First-principles data

complex of one oxygen vacancy and added NH near the boundary between an amorphous SiO2 film and the underlying amorphous InGaZnO4 (atomistic model 2), d_int = 2.3 Å (in a-InGaZnO4, from interface #1)
functional: DFT (r2SCAN)
remark: one site in one model; includes a wider rearrangement of the stack; not checked against measurements
binding energy of NH at the defect relative to a free NH radical (positive if bound), same charge 0 before and after: 5.26 eV